{"compound": "Cd₇Te₆Br₂", "space_group": "P4̄m2", "method": "r²SCAN+rVV10", "computed energy gap of a single layer in vacuum [eV]": 1.42}